| Formula | Symmetry | Functional | λ |
|---|---|---|---|
| Na2PdH4 | I4/mmm, no. 139 | linear response in PBEsol | 0.32 |
| Th2TlSb | R-3m, no. 166 | linear response in PBEsol | 0.12 |
| Mg2IrH3 | P4/mmm, no. 123 | linear response in r2SCAN | 0.28 |
| SrSn5 | P6/mmm | linear response in PBEsol | 1.03 |
| SrPdH3 | Pm-3m | linear response in PBEsol | 0.28 |
| LiZr2MoIn2 | P4/mmm, no. 123 | linear response in PBEsol | 0.85 |
| WH | P6_3/mmc, no. 194 | linear response in PBEsol | 0.41 |
| LaNiPb | I4_1md, no. 109 | linear response in PBEsol | 0.84 |